## α-cristobalite SiO2(101) with 4.9 single silanols per nm², etch step (*O)SiF2(CH3) + HF(g) → *OH + SiF3(CH3)(g) (HF breaking the last Si-O back bond), 1.63 nm² cell
HSE06-D3(BJ)//r2SCAN+rVV10 results
remark: r2SCAN+rVV10 missed its lab check on barriers
forward barrier from the adsorbed state: 1.27 eV
ETS (relative to separated reactants): 0.73 eV
reverse barrier from the adsorbed products: 1.04 eV